Simulation summary

rhombohedral ScZrP₂ (scandium zirconium phosphide) (space group #166) (+1.2% uniaxial strain along [0001]) was studied in DFT-r2SCAN, where its volume equals 18.7 Å³ per atom.
Within WC, Ag2BiGaS4 (space group I-42m) is found to have a hole mass (harmonic mean over directions) of 0.618 m_e.
Within r²SCAN-L, In2SnSTe2 (space group P3m1) (remark: doubtful: it relaxed to a cell whose proportions differ from the given one's by over 8%) is found to have a density of states within about 0.2 eV of the Fermi level of 0.148 states/eV per atom.
Within GW (G0W0 from HSE06), monoclinic CdTiSi₂O₇ (space group #5) is found to have an onset of strong absorption (10 per μm) of 5.940 eV, a reflectance at 589 nm of 8.347 %, a refractive index at 589 nm of 1.813, an extinction coefficient at 589 nm of 0.000, a refractive index at 193 nm of 2.358 and an extinction coefficient at 193 nm of 0.740.
Within MACE-MPA-0 (machine-learned potential), tetragonal Ba-Zn-Pb compound BaZnPb₂ (space group #139) (+0.5% uniaxial strain along [110]) is found to have an energy relative to the unstrained cell of 0.074 meV/atom and a uniaxial stress, positive in tension of 0.152 GPa.
An isolated sheet of MoReS₄ (molybdenum rhenium sulfide) (+1.5% biaxial strain in its plane) was studied in DFT (LDA), where its density of states within about 0.2 eV of the Fermi level equals 0.532 states/eV per atom.
orthorhombic Mn-Fe-Ni compound MnFe₅Ni₆ (space group #65) was studied in MEAM (force field), where its bulk modulus equals 176 GPa.
Within rev-vdW-DF2, Mo3VS8 (space group P-6m2) (+0.75% biaxial strain in the (0001) plane) is found to have a net magnetic moment of 0.06 μB per atom.
orthorhombic MgZn₂SSe₂ (space group #36) was studied in r²SCANh, where its computed smallest direct gap equals 3.312 eV.
Within SevenNet-0 (machine-learned potential), cubic Ca₆In₂O (calcium indium oxide) (space group #225) (+2% biaxial strain in the (110) plane) is found to have an energy relative to the unstrained cell of 4.109 meV/atom and a mean in-plane stress, positive in tension of 1.133 GPa.
Within DFT (LDA), orthorhombic MoFe₂B₄ (molybdenum iron boride) (space group #71) is found to have a net magnetic moment of 0.17 μB per atom.
Within DFT-PBEsol, BaSb4 (space group P21/c) is found to have a volume of 39.6 Å³ per atom.